According to DFT-HSE06, hexagonal Sc2ZnC (P63/mmc) has a volume of 17.6 Å³/atom.